r2SCAN run on trigonal AlIn₅P₆ (space group P3̄1m) (remark: doubtful: the cell and its end members may not have kept one structure) finished: alloy formation enthalpy from the P63/mmc parent compounds AlP and InP = 35.78 meV atom⁻¹